DFT results

| Compound | Space group | System | Functional | Remark | Result |
|---|---|---|---|---|---|
| 4H-SiC | P63mc | O on C's site next to S on C's site, 4H polytype, charge 0, on the C site with 4 Si at 1.89 Å and the C site with 4 Si at 1.88 to 1.90 Å, atom: S with 4 Si at 2.12 to 2.58 Å and 1 O at 2.44 Å, part of the defect | PBEsol ΔSCF on r2SCAN geometries | such values missed their lab check, which had only other elements | S 2p core-level binding energy shift relative to substitutional S on the C site in charge state +2 -1.55 eV |
| molybdenite (MoS₂) | P6₃/mmc | pair made of W at the Mo position and a S vacancy defect (WMo–VS), 2H polytype, at the measured lattice, charge 0, atom: S with 1 W at 2.38 Å and 2 Mo at 2.41 to 2.42 Å, 2.4 Å from the defect | r2SCAN ΔSCF | such values missed their lab check, which had only other elements | S 2p core-level binding energy shift from the defect-free crystal 0.11 eV; initial-state contribution to the S 2p core-level shift relative to the perfect crystal 0.09 eV; screening contribution to the S 2p binding-energy shift with respect to the pristine crystal 0.02 eV |
| GaN | - | pair made of F at the N position and S at the N position (FN–SN), charge +1, atom: S with 4 Ga at 2.26 to 2.38 Å, part of the defect | PBEsol ΔSCF on r2SCAN geometries | such values missed their lab check, which had only other elements | S 2p core-level binding energy shift relative to substitutional S on the N site in charge state +1 -0.17 eV |
| Ge | - | pair made of S at a substitutional site and S at a substitutional site (SGe–SGe), at the measured lattice, charge +2, atom: S with 3 Ge at 2.38 to 2.39 Å, part of the defect | PBEsol ΔSCF on r2SCAN geometries | such values missed their lab check, which had only other elements; one k-point can split like atoms by about 0.3 eV; less sure, as charge may have moved towards the hole | S 2p core-level binding energy shift relative to substitutional S on the Ge site in charge state 0 0.45 eV |
| HfO₂ (amorphous) on WS₂ (monolayer) | - | S atom (bonded to 3 W at 2.37 to 2.38 Å; 3.2 Å from the defect's centre; 1.4 Å into the monolayer WS2 from the other interface) at an S vacancy (charge -1; spin moment 1 μB; 1.5 Å into the monolayer WS2 from the interface) in a stack | r2SCAN ΔSCF on HSE06+D3(BJ) geometries | atoms' shifts narrowly missed their lab check; one small model of the interface; the mean of any spin-split line | S 2p binding energy shift with respect to the same atom without the defect -0.52 eV |
| sphalerite (ZnS) | - | pair made of a S vacancy defect and a H interstitial (Vac_S–Hᵢ), charge -1, atom: S with 4 Zn at 2.31 to 2.69 Å, 3.6 Å from the defect | HSE06 ΔSCF on r2SCAN geometries | such values missed their lab check, which had only other elements | S 2p core-level binding energy shift from the defect-free crystal -0.59 eV |
| BN | F-43m | pair made of C at the N position and S at the N position (CN–SN), charge 0, atom: S with 4 B at 1.78 to 1.79 Å, part of the defect | HSE06 ΔSCF on r2SCAN geometries | such values missed their lab check, which had only other elements | S 2p core-level binding energy shift relative to substitutional S on the N site in charge state +1 -0.84 eV |